First-principles data

Compound	Space group	System	Functional	Remark	A_iso(⁶⁹Ga) [MHz]	Axial hyperfine coupling constant b of ⁶⁹Ga (with A∥ = a + 2b) [MHz]
wurtzite GaN	-	nearest-neighbor In_Ga–V_N pair, charge +2, spin 1/2, about Cs symmetry, nucleus: Ga with 4 N at 1.92 to 1.99 Å, 6.33 Å from the atom with the most spin, mean of 2 alike	r²SCAN on HSE06 geometries	rough, as it's sensitive to the k-mesh; the isotropic part lacks core polarization; in a test radical the isotropic part was over 25% off the all-electron value	17.0	1.13
beta-Ga₂O₃	#12	Hg_Ga defect, charge 0, spin 1/2, on the Ga site with 6 O at a mean 2.00 Å, about C1 symmetry, nucleus: Ga with 6 O at 1.92 to 2.10 Å, 3.19 Å from the atom with the most spin	r²SCAN on HSE06 geometries	the isotropic part lacks core polarization; in a test radical the isotropic part was over 25% off the all-electron value	-31.2	-0.19
zinc blende AsGa	#216	nearest-neighbor Be_Ga–O_As pair, charge -1, spin 1/2, about Cs symmetry, nucleus: Ga with 4 As at 2.44 to 2.46 Å, 4.06 Å from the atom with the most spin	HSE06	this charge is never the stable one; the isotropic part lacks core polarization	127	6.49